Calculated properties

TiNbC2 in P4/mmm, neutral B interstitial, 32-atom cell / r²SCAN / max. displacement of host atoms 0.281 Å
Y2VAsO8 in I-4m2, (100) surface, 3.5 Å film / vdW-DF-cx / ionization potential (IP) 7.16 eV